Computed values

| formula | symmetry | system | functional | remark | result |
|---|---|---|---|---|---|
| NaSr₃Ta₂O₉ | P3̄m1 | - | DFT-LDA | - | mean density of states in a window of roughly ±0.4 eV centred on E_F 0.540 states/eV per atom |
| V₄AgAuS₈ | Cm | at 4.5 GPa | r²SCAN | - | mean density of states in a window of roughly ±0.4 eV centred on E_F 0.553 states/eV per atom |
| Ni₃HgAlGa | Pmmm | +1% biaxial strain in the (001) plane, other dimensions held | r²SCAN | - | mean density of states in a window of roughly ±0.4 eV centred on E_F 0.469 states/eV per atom; strain energy 2.564 meV/atom; mean in-plane normal stress in the tension-positive convention 3.325 GPa |
| Sc₃As₂Se | C2/m | Immm order | DFT-LDA | - | mean density of states in a window of roughly ±0.4 eV centred on E_F 0.354 states/eV per atom |
| Ba₃Cu₆SiGe₂ | C2/c | - | HSE | - | mean density of states in a window of roughly ±0.4 eV centred on E_F 0.325 states/eV per atom |
| SnPb9Si2 | P-4m2 | - | r²SCAN | - | mean density of states in a window of roughly ±0.4 eV centred on E_F 0.234 states/eV per atom |
| Ag₁₃In₃ | Amm2 | -1% uniaxial strain along [100] | r²SCAN | - | mean density of states in a window of roughly ±0.4 eV centred on E_F 0.285 states/eV per atom; strain energy 0.276 meV/atom; σ (uniaxial, tension positive) -0.483 GPa |
| PuAl₃ | R3̄m | +2.4% uniaxial strain along [11-20] | GGA-PBEsol | not the ground state | mean density of states in a window of roughly ±0.4 eV centred on E_F 1.680 states/eV per atom; electron spin polarization in an energy window around E_F 72.29 %; max. atomic spin moment m_s 4.807 Bohr magnetons; strain energy 3.574 meV/atom; σ (uniaxial, tension positive) 2.430 GPa |
| V₉Nb₂ | C2/m | at 3 GPa | DFT-LDA | - | mean density of states in a window of roughly ±0.4 eV centred on E_F 1.571 states/eV per atom |
| ZrPtGe | Pnma | - | AM05 | - | mean density of states in a window of roughly ±0.4 eV centred on E_F 0.296 states/eV per atom |
| La2CuO4 | Cmce | +1% biaxial strain in the (001) plane | WC | - | mean density of states in a window of roughly ±0.4 eV centred on E_F 0.162 states/eV per atom |
| Rh₆MnCuGa₈ | I4/mmm | - | r²SCAN | - | mean density of states in a window of roughly ±0.4 eV centred on E_F 0.367 states/eV per atom; electron spin polarization in an energy window around E_F -13.28 %; max. atomic spin moment m_s 3.012 Bohr magnetons |
| FeGe2 | P4/mmm | no spin | HSE | - | mean density of states in a window of roughly ±0.4 eV centred on E_F 0.267 states/eV per atom |
| LuNi2Si3 | I4/mmm | on the lattice of ScNi2Si3 | MS1 | - | mean density of states in a window of roughly ±0.4 eV centred on E_F 0.432 states/eV per atom |
| CuVO3 | Im-3 | -3% biaxial strain in the (001) plane, other dimensions held | GGA-PBEsol | - | mean density of states in a window of roughly ±0.4 eV centred on E_F 0.455 states/eV per atom; strain energy 35.30 meV/atom; mean in-plane normal stress in the tension-positive convention -20.74 GPa |
| ZrW₂PtS₈ | P3m1 | - | rev-vdW-DF2 | - | mean density of states in a window of roughly ±0.4 eV centred on E_F 0.289 states/eV per atom |
| Y₆AsBi₃Sb₂ | C2 | -1.5% uniaxial strain along [100] | r²SCAN | - | mean density of states in a window of roughly ±0.4 eV centred on E_F 0.128 states/eV per atom; strain energy 1.772 meV/atom; σ (uniaxial, tension positive) -1.251 GPa |
| TaMn₂In | P4/mmm | no spin | OFR2 | - | mean density of states in a window of roughly ±0.4 eV centred on E_F 1.507 states/eV per atom |
| ZrMo₃S₅Te₃ | P3m1 | - | DFT-LDA | - | mean density of states in a window of roughly ±0.4 eV centred on E_F 0.301 states/eV per atom; max. atomic spin moment m_s 0.001 Bohr magnetons |
| TaRu₆Al₅ | Cmmm | - | rev-vdW-DF2 | - | mean density of states in a window of roughly ±0.4 eV centred on E_F 0.632 states/eV per atom |
| PdPtB | Fdd2 | - | HISS | - | mean density of states in a window of roughly ±0.4 eV centred on E_F 0.186 states/eV per atom |
| Y₂Pt | Pnma | - | HSE | - | mean density of states in a window of roughly ±0.4 eV centred on E_F 0.727 states/eV per atom |
| Y2C3 | I-43d | +2.4% uniaxial strain along [001] | LAK | - | mean density of states in a window of roughly ±0.4 eV centred on E_F 0.324 states/eV per atom |
| CuV₃O₈ | C2/m | -1% biaxial strain in the (010) plane | GGA-PBEsol | - | mean density of states in a window of roughly ±0.4 eV centred on E_F 0.366 states/eV per atom; max. atomic spin moment m_s 0.201 Bohr magnetons |